| formula | space group | functional | formation energy per atom [eV/atom] |
|---|---|---|---|
| KIn$_{2}$CSb | P4mm | DFT (r2SCAN) | 0.41 |
| AuInAsI | P3m1 | PBE+D3(BJ) | -0.03 |